Computed values

GW (G₀W₀@r2SCAN) gives Te1 Zn1 (P6_3mc, no. 186) (at 1 GPa) a calculated band gap of 2.5 eV. As measured, Te1 Zn1 (phase not stated) at ambient pressure has a band gap of 2.26 eV (300 K, direct; zincblende and wurtzite not distinguished).
DFT (r2SCAN) predicts that Hg4 Mg1 S3 Te2 (R3m, no. 160) has a volume of 29 Å³ per atom.
DFT (LDA) gives In1 Mg4 Pd1 (I422, no. 97) a density of states within about 0.2 eV of the Fermi level of 0.333 states/eV per atom.
TASK gives Ca4 H1 I1 N2 (R-3m, no. 166) a mean electron effective mass of 0.75 electron masses.
hybrid DFT (HSE06) gives Sr6S5Se (C2/m) (+1.5% biaxial strain in the (001) plane) a longest distance from Se to its first shell of neighbours of 3.108 Å and a strain normal to the (001) plane of -1.134 %.
PET-OMAD-S (machine-learned potential) predicts that Cu2 Mg1 Sc1 (Fm-3m, no. 225) has a volume of 16 Å³ per atom.
BEEF-vdW predicts that Al1 In1 Sc4 (P-6m2, no. 187) (remark: without LO-TO splitting) has a highest zone-center phonon frequency of 276 cm⁻¹.
hybrid DFT (HSE06) predicts that Au1 Ba1 P3 Si2 (P2_1/m, no. 11) has a calculated band gap of 1.4 eV.
BEEF-vdW predicts that Au1 Cr1 O2 (R-3m, no. 166) (remark: not the ground state) has a net magnetic moment of 0.8 μB per atom.
MACE-MPA-0 (machine-learned potential) gives Ca1 N2 Si1 (Cmce, no. 64) a formation energy of -1.3 eV per atom.
DFT (r2SCAN) predicts that TiHfGe (P4/nmm) has a density of 9.057 g/cm³, a mean distance to the nearest neighbour of 2.655 Å, a lattice constant a of 3.882 Å, a lattice constant c of 7.276 Å and a mean distance from the Hf site to its 8 nearest neighbours of 2.799 Å.
DFT (PBEsol) predicts that Y3Ru2Au (P4/mmm) (+3% uniaxial strain along [100]) has a lowest optical phonon at the zone centre (negative if imaginary) of 58.24 cm⁻¹.